DFT results

HfBrCl(0001) surface (P-3m1)
functional: HSE06, with the vacuum from r²SCAN+rVV10
ionisation energy by HSE06: 3.99 eV
electron affinity by HSE06 at the most stable face: 2.71 eV

FrSbO3(0001) surface (R-3)
functional: HSE06, with the vacuum from r²SCAN+rVV10
ionisation energy by HSE06: 4.70 eV
electron affinity by HSE06 at the most stable face: 0.36 eV

LiInF4(0 1 0) surface (Pbcn), against: InP
functional: HSE06, with the vacuum from r²SCAN+rVV10
ionisation energy by HSE06: 10.62 eV
electron affinity by HSE06: 3.93 eV

mercuric sulfate(0 1 0) surface (Pmn21)
functional: HSE06, with the vacuum from r²SCAN+rVV10
ionisation energy by HSE06: 8.18 eV
electron affinity by HSE06 at the most stable face: 4.85 eV

ZrRhBi(1 1 0) surface (F-43m)
functional: HSE06, with the vacuum from r²SCAN+rVV10
ionisation energy by HSE06: 4.22 eV
electron affinity by HSE06: 2.86 eV

LiBiCr2O8 (I-4), (112) surface
functional: HSE06, with the vacuum from r²SCAN+rVV10
ionisation energy by HSE06: 8.25 eV
electron affinity by HSE06 at the most stable face: 5.42 eV

Rb2K2In2O3(0 1 0) surface (P-1)
functional: HSE06, with the vacuum from r²SCAN+rVV10
ionisation energy by HSE06: 1.91 eV
electron affinity by HSE06: 0.57 eV

rock-salt BaTe (Fm-3m), (100) surface
functional: HSE06, with the vacuum from r²SCAN+rVV10
ionisation energy by HSE06: 4.79 eV
electron affinity by HSE06: 2.49 eV
experimental value: BaTe (cubic, Fm-3m): ionisation energy 4.8 eV (298 K, photoelectric threshold), electron affinity 1.43 eV (298 K)

defect chalcopyrite CdAl2Te4(1 0 0) surface
functional: HSE06, with the vacuum from r²SCAN+rVV10
ionisation energy by HSE06: 6.39 eV
electron affinity by HSE06 at the most stable face: 3.92 eV

molybdenum trioxide(0 1 0) surface (Ama2)
functional: HSE06, with the vacuum from r²SCAN+rVV10
ionisation energy by HSE06: 9.49 eV
electron affinity by HSE06: 6.72 eV
experimental value: MoO3 (Pnma): ionisation energy 9.5 eV, electron affinity 6.4 eV

AgCuI2 (P3m1), (11-20) surface
functional: HSE06, with the vacuum from r²SCAN+rVV10
ionisation energy by HSE06: 5.73 eV
electron affinity by HSE06: 3.57 eV

Sn2TeO7 (C2221), (100) surface
functional: HSE06, with the vacuum from r²SCAN+rVV10
ionisation energy by HSE06: 11.35 eV
electron affinity by HSE06: 8.93 eV

Li4TiS4(0 0 1) surface (I-42m)
functional: HSE06, with the vacuum from r²SCAN+rVV10
ionisation energy by HSE06: 7.91 eV
electron affinity by HSE06 at the most stable face: 4.46 eV

LiMoO3Cl (P21/m), (001) surface
functional: HSE06, with the vacuum from r²SCAN+rVV10
ionisation energy by HSE06: 8.96 eV
electron affinity by HSE06 at the most stable face: 6.70 eV

Ca3O2(OH)2(0001) surface (R-3m)
functional: HSE06, with the vacuum from r²SCAN+rVV10
ionisation energy by HSE06: 5.05 eV
electron affinity by HSE06: -0.88 eV

Tl2Cu2ThSe4(0 0 1) surface (C2/m)
functional: HSE06, with the vacuum from r²SCAN+rVV10
ionisation energy by HSE06: 4.29 eV
electron affinity by HSE06 at the most stable face: 2.54 eV

Ag2WSe4 (I-42m), (001) surface
functional: HSE06, with the vacuum from r²SCAN+rVV10
ionisation energy by HSE06: 5.65 eV
electron affinity by HSE06 at the most stable face: 4.14 eV

P-copper tungsten sulfide(0 0 1) surface
functional: HSE06, with the vacuum from r²SCAN+rVV10
ionisation energy by HSE06: 6.27 eV
electron affinity by HSE06 at the most stable face: 4.17 eV

CdSb2O6 (P-31m), (10-11) surface
functional: HSE06, with the vacuum from r²SCAN+rVV10
ionisation energy by HSE06: 9.03 eV
electron affinity by HSE06 at the most stable face: 5.78 eV

TlBi(AsO4)2 (I-4), (001) surface
functional: HSE06, with the vacuum from r²SCAN+rVV10
ionisation energy by HSE06: 8.33 eV
electron affinity by HSE06: 5.65 eV

lutetium tantalate(1 1 2) surface (I41/a), against: SiC
functional: HSE06, with the vacuum from r²SCAN
ionisation energy by HSE06: 8.70 eV
electron affinity by HSE06: 2.66 eV

AuGaO2(10-10) surface (P63/mmc), against: TiO2
functional: HSE06, with the vacuum from r²SCAN+rVV10
ionisation energy by HSE06: 5.50 eV
electron affinity by HSE06: 4.44 eV

cadmium thiogallate(0 0 1) surface (P-4m2)
functional: HSE06, with the vacuum from r²SCAN+rVV10
ionisation energy by HSE06: 6.98 eV
electron affinity by HSE06 at the most stable face: 5.21 eV

Sc4O4SeS (P-3m1), (01-12) surface
functional: HSE06, with the vacuum from r²SCAN+rVV10
ionisation energy by HSE06: 5.12 eV
electron affinity by HSE06: 3.01 eV